Computed values

NiCuAl2(110) slab in P4/mmm, 4.1 Å thick film; DFT-PBEsol; average nearest-neighbour interatomic distance 2.467 Å; film thickness measured between the outermost atomic centers 2.147 Å; shortest interatomic contact 2.436 Å
ordered Cd0.25Hg0.25Zn0.5S(11-20) slab in P3m1, 5.9 Å thick film; DFT-PBEsol; average nearest-neighbour interatomic distance 2.320 Å; film thickness measured between the outermost atomic centers 4.427 Å; shortest interatomic contact 2.236 Å
Janus PtSSe in P3m1, freestanding sheet, 5 monolayers; PBE+D3(BJ); average nearest-neighbour interatomic distance 2.451 Å; height difference Δz between the highest and lowest atoms 21.55 Å; average layer-to-layer distance 4.754 Å
TiMo, film, in (010) orientation,, roughly 9 Å in thickness, a {110} face of the cubic parent, outermost titanium substituted with tantalum; DFT-PBEsol; average nearest-neighbour interatomic distance 2.644 Å; height difference Δz between the highest and lowest atoms 7.049 Å; substituent–host nearest-neighbor distance in the film 2.648 Å
Tl2VCS in P-6m2, (11-20) surface, 5.1 Å film; DFT (LDA); average nearest-neighbour interatomic distance 2.309 Å; film thickness measured between the outermost atomic centers 4.183 Å; shortest interatomic contact 1.786 Å
BaFe2OS2(100) slab in Pmmn, 5.8 Å thick film; DFT-PBEsol; average nearest-neighbour interatomic distance 2.081 Å; film thickness measured between the outermost atomic centers 4.021 Å; shortest interatomic contact 1.802 Å
NaAgO(110) slab in I4/mmm, 6.6 Å thick film; DFT-PBEsol; average nearest-neighbour interatomic distance 2.126 Å; film thickness measured between the outermost atomic centers 4.471 Å; shortest interatomic contact 2.032 Å
YTaO4(100) slab in P21, 15.5 Å thick film; DFT-PBE; average nearest-neighbour interatomic distance 2.016 Å; film thickness measured between the outermost atomic centers 14.80 Å; shortest interatomic contact 1.843 Å